Calculated properties

PBEsol run on B3N2P (P3m1), S substituting for N (site 2 of 2), 1 in 8 finished: density of states within about 0.4 eV of the Fermi level = 0.092 states/eV per atom
r2SCAN+D4 run on Au₅Sb (R32) finished: density of states within about 0.4 eV of the Fermi level = 0.262 states/eV per atom
PBE+D3(BJ) run on alpha-Si₃N₄, oxygen substituting for nitrogen (site 1 of 4), 1 in 16 finished: net spin moment of the cell = 1 μB, largest spin moment on one atom = 0.293 μB
r2SCAN run on PbSnTe₂ (P4/mmm), bismuth substituting for tellurium (next to 2 Pb and 4 Sn), 1 in 16 (remark: doubtful: it includes the strain energy of another functional's geometry) finished: substitution energy = 1.31 eV
optB88-vdW run on SnCdTe₂ (R-3m) (remark: doubtful) finished: density of states within about 0.4 eV of the Fermi level = 0.224 states/eV per atom
PBE run on In₄P₃N (P-43m) finished: formation energy = -0.06 eV/atom
RPBE run on MgAg₃, thin (111)-oriented layer, about 9 Å thick, with Cd for the outermost Ag finished: work function = 3.75 eV
PBE+D3(BJ) run on CuGaO₂, fluorine substituting for oxygen (site 3 of 4) in a sheet, 25% F (remark: doubtful) finished: work function = 5.03 eV
PBEsol run on Co₃Pd (P-6m2), platinum substituting for palladium, 25% Pt finished: lattice constant a = 2.572 Å, lattice constant c = 8.138 Å, mean distance from the doped site to its 12 nearest neighbours = 2.596 Å, change in volume per atom = 0.594 %
MACE-MPA-0 (machine-learned potential) run on Nb₆SnPb (Pm-3) finished: volume = 19.2 Å³/atom
PBE run on zinc-blende CuCl(110) surface (F-43m), 17.3 Å film (remark: doubtful: the cells may differ in a second way, such as a distortion that only some of them made, so their differences needn't come from the stated change) finished: ionization energy = 5.38 eV
SevenNet-l3i5 (machine-learned potential) run on Cd2SeTe (P2), neutral Se vacancy (site 2 of 2), 24-atom cell, from the pure elements finished: formation energy = 2.67 eV
HSE06 run on spinel Sc₂MnSe₄, neutral missing selenium atom, 28-atom cell (remark: doubtful: the moment doesn't fit the electron count, so bands are partly filled on this k-mesh) finished: theoretical widest gap near the Fermi level = 1.592 eV, theoretical gap between filled and empty levels = 0.000 eV, net spin moment of the cell = 18.5 μB, largest spin moment on one atom = 4.475 μB
LDA run on MgPb(100) surface (C2/m), 21.9 Å film (remark: doubtful) finished: density of states within about 0.2 eV of the Fermi level = 0.381 states/eV per atom
PET-OMAD-S (machine-learned potential) run on Ta2C (R-3m), (11-20) surface, 7.7 Å film finished: surface energy = 3.57 J/m2
r2SCAN run on SiGeN₂O(100) surface (P2₁), 9.5 Å film finished: surface energy = 1.83 J/m2
PBE run on Cs₃La₃Si₂I₄ (Cc), hafnium substituting for lanthanum (site 1 of 3), 1 in 6 finished: net spin moment of the cell = 1 μB, largest spin moment on one atom = 0.136 μB
revTPSS run on SnPbSi₂Ge₄ (I-4), neutral missing lead atom, 32-atom cell finished: theoretical gap between filled and empty levels = 0.000 eV
HSE06@PBE run on tetragonal BaO₂(001) surface, 6.9 Å film finished: ionization energy = 5.71 eV
LDA run on Ga₃P₂As(100) surface (I-4m2), 3.9 Å film finished: theoretical band gap = 1.62 eV
PET-OMat-S (machine-learned potential) run on GaAlNP (R3m), tin substituting for gallium, 1 in 7 finished: substitution energy = 0.73 eV
PBE run on Pt₂Ni₃ (C2/m), manganese substituting for nickel (site 1 of 2), 1 in 18 finished: substitution energy = -0.63 eV
PET-OMAD-S (machine-learned potential) run on CuGaSSe(11-20) surface (P3m1), 7.9 Å film finished: surface energy = 0.18 J/m2
PBE run on Ti2NbRu4Al (R-3m), Zn substituting for Al, 1 in 4 finished: substitution energy = 1.32 eV